Computed values

r2SCAN+rVV10 with HSE06 band edges run on P6/mmm YCu5(0001) on F-43m AlSb(111)B, fit 2 (remark: this method failed a lab check: a barrier's change between two metals on one substrate) finished: electron barrier = 1.14 eV, hole barrier = 0.416 eV
r2SCAN+rVV10 with HSE06 band edges run on Ru(10-11) contact on InOF(101) (remark: this method failed a lab check: a barrier's change between two metals on one substrate) finished: electron barrier = 0.0534 eV, hole barrier = 3.09 eV
r2SCAN with HSE06 band edges run on Li–SiGe(001) interface finished: electron barrier = 0.189 eV, hole barrier = 0.845 eV
r2SCAN with HSE06 band edges run on ErAs on InAs(110) (remark: this method failed a lab check: a barrier's change between two contacts on one III–V crystal; this method failed a lab check: a barrier's change between two nitrides or other such compounds on Si or Ge; 4f levels left out) finished: electron barrier = -0.255 eV, hole barrier = 0.504 eV
r2SCAN+rVV10 with HSE06 band edges run on P63/mmc Co(10-11) on Pna21 ZnCl2(100) (remark: this method failed a lab check: a barrier's change between two metals on one substrate) finished: electron barrier = 1.89 eV, hole barrier = 3.68 eV
r2SCAN+rVV10 with HSE06 band edges run on TaC(100) contact on SrO(100) (remark: this method failed a lab check: a barrier's change between two metals on one substrate) finished: electron barrier = 1.51 eV, hole barrier = 3.26 eV
r2SCAN+rVV10 with HSE06 band edges run on TiSe2(0001) contact on SrTe(100) (remark: this method failed a lab check: a barrier's change between two metals on one substrate) finished: electron barrier = 2.16 eV, hole barrier = 0.0332 eV
r2SCAN+rVV10 with HSE06 band edges run on Cr(110) on YF3(010) (β-YF3 structure) finished: electron barrier = 3.16 eV
r2SCAN with HSE06 band edges run on Ta–CdS(0001) interface (remark: this method failed a lab check: a barrier's change between two contacts on one III–V crystal; this method failed a lab check: a barrier's change between two nitrides or other such compounds on Si or Ge) finished: electron barrier = 0.0201 eV, hole barrier = 2.14 eV
r2SCAN+rVV10 with HSE06 band edges run on Ti3Al(0001) contact on B6P(0001) (remark: this method failed a lab check: a barrier's change between two metals on one substrate) finished: electron barrier = 0.926 eV, hole barrier = 2.28 eV
r2SCAN+rVV10 with HSE06 band edges run on NiSb2(101) contact on SnF4(001) (remark: this method failed a lab check: a barrier's change between two metals on one substrate) finished: electron barrier = 0.0222 eV, hole barrier = 5.52 eV
r2SCAN with HSE06 band edges run on Na–AlP(001) interface (remark: this method failed a lab check: a barrier's change between two contacts on one III–V crystal; this method failed a lab check: a barrier's change between two nitrides or other such compounds on Si or Ge) finished: electron barrier = 0.831 eV, hole barrier = 1.43 eV
r2SCAN+rVV10 with HSE06 band edges run on Fm-3m Al(111) on Fm-3m K2Te(111), fit 2 (remark: this method failed a lab check: a barrier's change between two metals on one substrate) finished: electron barrier = 0.773 eV, hole barrier = 2.01 eV
r2SCAN+rVV10 with HSE06 band edges run on Ti(0001) contact on cubic CuI(111)B, fit 3 (remark: this method failed a lab check: a barrier's change between two metals on one substrate) finished: electron barrier = 1.80 eV, hole barrier = 0.753 eV
r2SCAN+rVV10 with HSE06 band edges run on AlB2-type YSi2(10-10) contact on SrTiO3(100), fit 4 (remark: this method failed a lab check: a barrier's change between two metals on one substrate) finished: electron barrier = 0.163 eV, hole barrier = 3.17 eV
r2SCAN with HSE06 band edges run on Zr–CdSe(0001) interface (remark: this method failed a lab check: a barrier's change between two contacts on one III–V crystal; this method failed a lab check: a barrier's change between two nitrides or other such compounds on Si or Ge) finished: electron barrier = -0.654 eV, hole barrier = 2.07 eV